DFT results

PET-OMat-S (machine-learned potential) gives ScNi2Sb in P63/mmc (remark: without LO-TO splitting) a highest phonon wavenumber at q = 0 (without LO–TO splitting) of 219 1/cm. GGA-PBEsol predicts that orthorhombic Ni₃Sr₂ in No. 71 (remark: without LO-TO splitting) has a highest phonon wavenumber at q = 0 (without LO–TO splitting) of 232 1/cm. MACE-MPA-0 (machine-learned potential) predicts that orthorhombic Bi₂CdBa₂ in No. 36 (remark: without LO-TO splitting) has a highest phonon wavenumber at q = 0 (without LO–TO splitting) of 104 1/cm. GGA-PBEsol gives rhombohedral HgNa₂K₂As₂ in No. 166 (remark: without LO-TO splitting) a highest phonon wavenumber at q = 0 (without LO–TO splitting) of 237 1/cm.